{"formula": "Cd2SSe", "sg": "P-4m2", "xc": "WC", "hole mass (harmonic mean over directions) [m_e]": 0.200}
{"formula": "alpha-potassium hydrogen difluoride", "case": "at 16 GPa", "xc": "HSE06@PBE", "calculated smallest direct gap [eV]": 10.74}